DFT results

Within HSE06 ΔSCF on r²SCAN geometries, an O atom (neighbours Ga at 1.89 Å (which has 4 O), In at 2.25 Å (5 O), In at 2.29 Å (5 O), In at 2.36 Å (5 O); 2.66 Å from the defect) at an O vacancy (charge +2; the missing O was bonded to 1 In, 1 Ga and 1 Zn; nearest metals In at 2.2 Å, Zn at 2.7 Å, Ga at 2.8 Å, Zn at 3.0 Å and Zn at 3.2 Å) in a-InGaZnO4 at a low density of 5.24 g/cm³ (remark: not checked against measurements; a learned potential made the glass; without the cell's charged background, about 0.2 eV higher per unit of positive charge) is found to have an O 1s BE shift vs. mean O BE of the defect-free film of 0.47 eV.
An O atom (bonded to H and P; donating an H bond to O; O-P 1.55 Å) of intact adsorbed BuPO3H2 on HfO2(-111) (monoclinic, hydroxylated, 2.3 terminal OH nm⁻² + 2.3 bridging OH nm⁻²) (adsorption density 0.76 nm⁻²) was studied in r²SCAN ΔSCF on r²SCAN+rVV10 geometries (remark: not checked against measurements; at best metastable, as a reacted form is lower), where its core-level O 1s binding-energy shift (relative to O bonded to H and P in gaseous BuPO3H2) equals -2.09 eV, its initial-state part of the O 1s shift (relative to O bonded to H and P in gaseous BuPO3H2) equals -0.58 eV and its final-state (screening) part of the O 1s shift (relative to O bonded to H and P in gaseous BuPO3H2) equals -1.51 eV.
Within PBEsol ΔSCF on r²SCAN+rVV10 geometries, an O atom (in Cl2HHfO2; bonded to H, O and Hf) of the adsorbed product of the step O-HfCl3* + H2O2 → O-HfCl2(OOH)* + HCl (earlier: HfCl4 binds at O-H and loses Cl as HCl) on (101) face of alpha-cristobalite SiO2 carrying 4.9 hydroxyls per square nanometre as single silanols (adsorption density 0.61 nm⁻²) (remark: not checked against measurements; the product may have lower forms; less sure, as electrons probably drifted into a level that the hole pulls down) is found to have an O 1s core-level shift with respect to O bound to H and another O in gaseous H2O2 of -0.03 eV.